Computed values

We ran optB88-vdW on the (101) Fe3Co2Pd surface [P4/mmm, #123] (10.4 Å film) (remark: doubtful: it includes the strain energy of another functional's geometry) and found that its surface energy is 2.45 J/m2.

When the (110) Ca2Zn3Ge surface [Pmc21, #26] (11.4 Å film) is calculated with BEEF-vdW (remark: doubtful: it includes the strain energy of another functional's geometry), the surface energy is 0.96 J/m2.

When the (010) surface of AgCu5 [Cmmm] (21.9 Å film) is calculated with GGA-PBEsol, the surface energy is 1.86 J/m2.

We ran GGA-PBEsol on the (10-10) Sc2SiTe surface [R-3m, #166] (4.5 Å film) and found that its surface energy is 1.06 J/m2.

When the (010) HfSb2 surface [Pnnm, #58] (11.2 Å film) is calculated with SG4 (remark: doubtful: it includes the strain energy of another functional's geometry), the surface energy is 1.07 J/m2.

When the (100) RhCo2 surface [P4/nmm, #129] (6.5 Å film) is calculated with optPBE-vdW (remark: doubtful: it includes the strain energy of another functional's geometry), the surface energy is 2.40 J/m2.

We ran HSE on the (100) surface of Ba2LaRh [P4/nmm] (8.2 Å film) (remark: doubtful: it includes the strain energy of another functional's geometry) and found that its surface energy is 0.55 J/m2.

We ran GGA-PBEsol on the (10-11) Co4Cu surface [R-3m, #166] (6.4 Å film) and found that its surface energy is 2.78 J/m2.